Simulation summary

[r²SCAN] SiC in P6_3mc, Si-site Ta at the Si-core 90° partial (Shockley type, basal plane), 4H polytype, Burgers vector 1/3⟨1-100⟩, line along ⟨11-20⟩, glide plane (0001), core structure: glide set, with the single-period reconstruction, one defect per 12.3 Å of line (remark: this method missed its lab check in Si): binding energy to the dislocation (positive = attractive) at a Fermi level 0.51 eV above the VBM = 0.83 eV, binding energy to the dislocation (positive = attractive) at a Fermi level 2.07 eV above the VBM = 1.56 eV